Relaxed structures from a DFT study of InAlP2 (P-4m2) with C on 3.12% of the P sites (6.8×10²⁰ cm⁻³); ordered alloy, periodic array of neutral dopants, at the undoped r2SCAN lattice

They can include metastable forms, forms that only their symmetry keeps from distorting, and reference structures, such as a clean host or a free molecule. Many lattices were held, and may come from another functional.

A doped cell (16 Al, 1 C, 16 In and 31 P atoms), relaxed in r2SCAN on the undoped crystal's lattice:
64
Lattice="0 0 -11.3876 8.0328 8.0328 5.6938 8.0328 -8.0328 -5.6938" pbc="T T T"
In 8.034 -7.78 -16.864
C 8.033 -6.025 -15.48
Al 6.335 -6.024 -14.417
Al 9.733 -6.024 -14.417
P 6.06 -4.048 -13.005
P 10.008 -4.048 -13.005
In 4.06 -4.031 -11.425
In 8.034 -4.004 -11.406
In 12.008 -4.031 -11.426
P 8.034 -6.02 -9.843
P 4.037 -2.029 -9.84
P 8.034 -2.008 -9.83
P 12.032 -2.029 -9.84
P 3.921 2.01 -9.811
P 8.034 2.013 -9.822
P 12.147 2.01 -9.811
Al 5.977 2.011 -8.555
Al 10.092 2.011 -8.555
Al 6.034 -6.023 -8.514
Al 10.033 -6.023 -8.514
Al 6.038 -2.039 -8.511
Al 10.031 -2.039 -8.512
P 1.976 0.034 -7.309
P 6.015 0.001 -7.254
P 10.053 0.001 -7.254
P 14.092 0.034 -7.308
P 6.016 4.022 -7.254
P 10.053 4.023 -7.254
P 6.082 -4.037 -7.182
P 9.986 -4.038 -7.182
In 4.028 -4.025 -5.683
In 3.976 0.017 -5.73
In 8.034 -0.023 -5.705
In 12.092 0.017 -5.73
In 8.034 4.045 -5.705
In 8.034 -4.27 -5.476
P 8.034 -2.044 -4.163
P 8.034 2.011 -4.158
P 8.034 6.063 -4.16
P 4.001 -1.983 -4.143
P 12.067 -1.984 -4.143
P 4.001 2.011 -4.146
P 12.067 2.01 -4.146
Al 6.035 -2.004 -2.856
Al 10.033 -2.004 -2.856
Al 6.021 2.012 -2.858
Al 10.046 2.012 -2.858
Al 6.033 6.025 -2.856
Al 10.035 6.025 -2.857
Al 1.998 -1.973 -2.819
Al 14.07 -1.973 -2.819
P 6.021 0.006 -1.552
P 10.046 0.006 -1.552
P 6.02 4.018 -1.551
P 10.048 4.018 -1.552
P 1.952 0.024 -1.489
P 14.115 0.024 -1.489
In 4.007 0.013 0.008
In 8.034 0.006 0.004
In 12.06 0.013 0.009
In 4.007 4.008 0.01
In 8.034 4.018 0.003
In 8.034 8.028 -0.017
P 8.034 6.032 1.558
